First-principles data

- Sr2H3Br (P-3m1): PBEsol highest zone-centre vibration of the computed cell 1036 cm⁻¹
- ordered Mg0.5Hg0.5GeP2 (I-4): HSE06 highest zone-centre vibration of the computed cell 393.7 cm⁻¹
- CaAl2PtPb (Fmm2): SevenNet-0 (machine-learned potential) (remark: doubtful: it relaxed to a cell whose proportions differ from the given one's by over 8%) highest zone-centre vibration of the computed cell 361.5 cm⁻¹
- Rb2InBiBr6 (R3): HSE06 highest zone-centre vibration of the computed cell 150.0 cm⁻¹
- Sn4S3Se (Pmmm): LDA highest zone-centre vibration of the computed cell 212.7 cm⁻¹
- Al2In2P3Sb (Pmm2): r2SCAN highest zone-centre vibration of the computed cell 391.5 cm⁻¹, energy of mixing from In4P3Sb and Al4P3Sb in the Pmm2 structure 16.79 meV/atom
- YScGeO5 (C2/c): MACE-MPA-0 (machine-learned potential) highest zone-centre vibration of the computed cell 753.2 cm⁻¹
- AlPb3 (Pm-3m): r²SCAN+rVV10 highest zone-centre vibration of the computed cell 81.43 cm⁻¹, energy of mixing from Pb and Al in the Fm-3m structure 225.7 meV/atom